Simulation summary

According to r²SCAN, IrTa3Zr2 (space group R-3m) has a density of states within about 0.2 eV of the Fermi level of 0.389 states/eV per atom, a Drude plasma energy (mean over directions) of 3.516 eV, a Drude plasma energy (in the basal plane) of 3.272 eV, a Drude plasma energy (along c) of 3.959 eV, a resistivity times mean free path, ρλ (mean over directions) of 21.27 10⁻¹⁶ Ω m² and a resistivity times mean free path, ρλ (in the basal plane) of 24.68 10⁻¹⁶ Ω m².
According to LDA, CuMg3Ca2 (space group R-3m) has a density of states within about 0.2 eV of the Fermi level of 0.708 states/eV per atom.